Computed values

We ran DFT (r2SCAN) on Ag16Ca6N (space group Im-3m) and found that its lightness (L*) is 88, its CIE a* is -1, its b* (CIELAB color) is 8 and its CIELAB chroma is 8.
When Ti2Rh5P (space group Pbam) is calculated with DFT (r2SCAN), the ε_2^inter(0.5 eV) is 60, the ε_2^inter(0.75 eV) is 49, the ε_2^inter(1 eV) is 34, the ε_2^inter(1.25 eV) is 32, the ε_2^inter(1.5 eV) is 31 and the ε_2^inter(2 eV) is 28.
We ran DFT (r2SCAN) on RuFe2V (space group F-43m) and found that its magnetic moment on the vanadium atom is -0.96 μ_B and its magnetic moment on the ruthenium atom is 0.78 μ_B.
We ran r2SCAN+rVV10 on ZnLa3O (space group Cmcm) and found that its computed band gap is 0.00 eV.
We ran DFT (r2SCAN) on GaZn2Y3 (space group P4/mmm) and found that its ε_2^inter(0.5 eV) is 14, its ε_2^inter(0.75 eV) is 7.4, its ε_2^inter(1 eV) is 14, its ε_2^inter(1.25 eV) is 24, its ε_2^inter(1.5 eV) is 30 and its ε_2^inter(2 eV) is 20.
We ran DFT (r2SCAN) on Nb2CuGa3 (space group P63/mmc) and found that its 4d-projected local density of states at the Fermi level per eV per niobium atom is 0.45, its 3d-projected local density of states at the Fermi level per eV per copper atom is 0.068, its 4s-projected local density of states at the Fermi level per eV per gallium atom is 0.004 and its 4p-projected local density of states at the Fermi level per eV per gallium atom is 0.067.
We ran DFT (r2SCAN) on LaBa2SbO6 (space group Pn-3) and found that its volumetric mass density is 6.46 g/cm^3.
We ran hybrid DFT (HSE06) on VSn2RbBr8 (space group P-1) and found that its computed min. direct gap is 1.93 eV and its computed band gap with SOC is 1.78 eV.
We ran DFT (r2SCAN) on AgNiSb2 (space group P-3m1) and found that its bare Drude plasma energy is 5.49 eV, its lowest principal unscreened plasma frequency is 4.15 eV, its lowest plasmon energy ħω_pl is 15.34 eV, its −ε_1/ε_2 at 633 nm is 0.38, its solar absorptance at zero transmittance is 37 % and its visible light transmittance of a 10 nm film is 22 %.
When Rb5SrNbAs4 (space group Cc) is calculated with r2SCAN+rVV10, the VBM-referenced center of mass of the occupied As 4p partial DOS is -1.13 eV.
We ran DFT (r2SCAN) on IrMgLa2O6 (space group R-3) and found that its lightness (L*) is 50, its CIE a* is -3, its b* (CIELAB color) is -1 and its CIELAB chroma is 3.
We ran DFT (r2SCAN) on Ir2Rh3La2B4 (space group Fmmm) and found that its ε_2^inter(0.5 eV) is 30, its ε_2^inter(0.75 eV) is 28, its ε_2^inter(1 eV) is 31, its ε_2^inter(1.25 eV) is 24, its ε_2^inter(1.5 eV) is 24 and its ε_2^inter(2 eV) is 19.